r²SCAN+rVV10 predicts that W2AgTe4 [P3m1] has a density of 9.446 g/cm³, a mean distance to the nearest neighbour of 2.734 Å, a lattice constant a of 3.527 Å, a lattice constant c of 16.09 Å and a mean distance from the W site to its 6 nearest neighbours of 2.725 Å.
DFT (r2SCAN) gives CSi7 [P-4m2] a density of 2.495 g/cm³, a mean distance to the nearest neighbour of 2.217 Å, a lattice constant a of 3.649 Å, a lattice constant c of 10.43 Å and a mean distance from the C site to its 4 nearest neighbours of 2.076 Å.
DFT (PBEsol) gives CeNi [Pm-3m, #221] a density of 8.802 g/cm³, a mean distance to the nearest neighbour of 2.899 Å, a lattice constant a of 3.347 Å and a shortest distance from Ni to another atom of 2.899 Å.
DFT (r2SCAN) gives Sc₄AsTe₂Se [I4/mmm, #139] a density of 5.234 g/cm³, a mean distance to the nearest neighbour of 2.756 Å, a lattice constant a of 5.667 Å, a lattice constant c of 11.64 Å and a mean distance from the As site to its 6 nearest neighbours of 2.761 Å.
hybrid DFT (HSE06) gives KScS₂ [P6₃/mmc, #194] a density of 2.674 g/cm³, a mean distance to the nearest neighbour of 2.744 Å, a lattice constant a of 3.819 Å, a lattice constant c of 14.57 Å and a mean distance from the K site to its 6 nearest neighbours of 3.146 Å.
DFT (PBEsol) gives Na2MgSnSSe3 [Cm] a density of 3.325 g/cm³, a mean distance to the nearest neighbour of 2.548 Å, a lattice constant a of 8.129 Å, a lattice constant b of 8.250 Å, a lattice constant c of 7.892 Å and a β of the conventional cell of 120.2 °.
DFT (r2SCAN) predicts that Hf3PdNi2 [P4/mmm] has a density of 12.69 g/cm³, a mean distance to the nearest neighbour of 2.762 Å, a lattice constant a of 3.188 Å and a mean distance from the Hf site to its first shell of neighbours of 2.933 Å.
DFT (r2SCAN) gives Y2CoPt3Si4 [P-4m2] a density of 9.322 g/cm³, a mean distance to the nearest neighbour of 2.554 Å, a lattice constant a of 4.112 Å, a lattice constant c of 9.846 Å and a mean distance from the Co site to its 4 nearest neighbours of 2.399 Å.
DFT (PBEsol) predicts that CrPb [P2₁3, #198] (remark: not the ground state) has a density of 10.52 g/cm³, a mean distance to the nearest neighbour of 2.848 Å, a lattice constant a of 5.469 Å and a mean distance from the Pb site to its 13 nearest neighbours of 3.144 Å.
DFT (r2SCAN) predicts that CuIn₃ [P6₃/mmc, #194] has a density of 7.428 g/cm³, a mean distance to the nearest neighbour of 2.822 Å, a lattice constant a of 7.001 Å, a lattice constant c of 4.297 Å and a shortest distance from Cu to another atom of 2.822 Å.
DFT (r2SCAN) gives In7GaSb5As3 [P3m1] a density of 5.542 g/cm³, a mean distance to the nearest neighbour of 2.713 Å, a lattice constant a of 4.474 Å, a lattice constant c of 29.51 Å and a mean distance from the Sb site to its 4 nearest neighbours of 2.792 Å.
DFT (r2SCAN) gives Zr₄NbC₅ [I4/m, #87] a density of 6.797 g/cm³, a mean distance to the nearest neighbour of 2.303 Å, a lattice constant a of 7.366 Å, a lattice constant c of 4.664 Å and a mean distance from the Zr site to its 6 nearest neighbours of 2.338 Å.
DFT (PBEsol) predicts that MnCo₅Zn₆ [Cmmm, #65] has a density of 8.869 g/cm³, a mean distance to the nearest neighbour of 2.432 Å, a lattice constant a of 4.017 Å, a lattice constant b of 12.09 Å, a lattice constant c of 5.720 Å and a mean distance from the Zn site to its 8 nearest neighbours of 2.470 Å.
DFT (PBEsol) gives TiAg₄Cu₅ [P3m1, #156] a density of 9.343 g/cm³, a mean distance to the nearest neighbour of 2.626 Å, a lattice constant a of 2.732 Å, a lattice constant c of 21.92 Å and a mean distance from the Ti site to its 12 nearest neighbours of 2.760 Å.
hybrid DFT (HSE06) predicts that SbTiO3 [R3m] has a density of 5.250 g/cm³, a mean distance to the nearest neighbour of 1.982 Å, a lattice constant a of 5.755 Å, a lattice constant c of 7.199 Å and a mean distance from the Ti site to its 6 nearest neighbours of 2.082 Å.
DFT (PBEsol) predicts that In₂Fe₂SbTe₃ [Imm2, #44] has a density of 7.276 g/cm³, a mean distance to the nearest neighbour of 2.691 Å, a lattice constant a of 5.745 Å, a lattice constant b of 5.833 Å, a lattice constant c of 11.52 Å and a mean distance from the Fe site to its 6 nearest neighbours of 2.812 Å.